pristine Ru(0001), Cl atom (bonded to 3 Ru of the surface; one of 2 alike) of the adsorbed product of the step TiCl3* → TiCl2* + Cl* (earlier: TiCl4 dissociates at its bond to Cl), coverage 0.99 per nm² / r²SCAN+rVV10 (remark: the product may have lower forms) / shortest bond length Cl-Ru (to the surface): 2.47 Å / longest bond length Cl-Ru (to the surface): 2.49 Å / height above the adsorbate-free surface's top heavy atom: 1.9 Å